{"compound": "FrSeO2F", "space_group": "P2_1/m", "method": "HSE", "volume [Å³ per atom]": 25.8}
{"compound": "Ti3Ru3Ir2PtSn3", "space_group": "Imm2", "method": "r2SCAN+D3(BJ)-ATM", "volume [Å³ per atom]": 15.6}